HSE06 run on monoclinic hafnium oxide [P21/c], pair made of La at the Hf position and a F interstitial defect (La_Hf–F_i) (remark: shallow levels aren't counted) finished: lowest stable charge = -2 e